First-principles data

methylated amorphous SiO2 (a model of SiOCH), with 2.8 Si-CH3 and 1.4 OH per nm², reaction OH* + aniline → NHPh* + H2O, 1.45 nm² cell, gas at 10 Pa
functional: transition-state theory on optB88-vdW//r2SCAN+rVV10
remark: r2SCAN+rVV10 missed its lab check on sticking probabilities; one patch of a glass that a learned potential made; the slab may have a lower form; with estimated vibrations
k_B T² d ln k/dT for the reaction from the adsorbed state at 250 °C: 1.71 eV
log10 of the rate constant from the adsorbed state in s⁻¹ at 250 °C: -4.6
log10 of the reverse rate constant in s⁻¹ at 250 °C: 3.0
decadic logarithm of the reaction probability per incident molecule at 250 °C: -12.3